First-principles data

crystal  space group  theory  result
B2 ScPt  Pm-3m, cubic  r2SCAN+rVV10  net magnetic moment 0.0 μB per atom
Rb₁₆K₇CrRh₈Cl₄₈  P1, triclinic  r2SCAN  density 2.73 g/cm³; energy above competing phases 39 meV/atom; cohesive energy 3.28 eV/atom
YZn₁₆Hf₇O₃₂  C2/m, monoclinic  r2SCANh  density 6.69 g/cm³; energy above competing phases 101 meV/atom
Al4GeO8  C2/m  r2SCAN  volume 10 Å³ per atom
TiBe  Pm-3m  the learned potential PET-OMATPES (at r2SCAN+rVV10's structures)  formation energy by a learned potential -0.173 eV per atom; height above the mixture of other formulas by a learned potential 23 meV per atom; pressure by a learned potential at DFT's cell 0.8 GPa
Zn₅Te₄S  Imm2, orthorhombic  r2SCAN+rVV10  formation energy -0.6 eV per atom
BaCa₃Ni₄(SO₄)₈  C2, monoclinic  r2SCAN+U  bulk modulus 68 GPa
Mg₂HgTe₃  Cc, monoclinic  G₀W₀@r2SCAN (with r2SCAN's spin-orbit coupling added)  theoretical least direct gap by G0W0 with spin-orbit coupling 2.26 eV; theoretical excess of the least direct gap over the band gap by G0W0 with spin-orbit coupling 0.00 eV
Cu₃BS₄  I-42m, tetragonal  r2SCAN  volume 16 Å³ per atom
Cu₂GeTe₃ (copper germanium telluride)  Imm2, orthorhombic  r2SCAN+rVV10  theoretical band gap 0.0 eV
Y3PdSi2  Pnma  HSE06  theoretical band gap 0.0 eV
CaGeSe₂  R-3m, rhombohedral  r2SCAN+rVV10  volume 24 Å³ per atom